Simulation summary

crystal & system & functional & remark & mixing enthalpy ΔH_mix with respect to W2Te3S and Ti2Te3S in the same 2D structure [meV/atom] \\
\hline
STe3TiW & 2D form & revPBE & doubtful: it includes the strain energy of another functional's geometry & 16.29 \\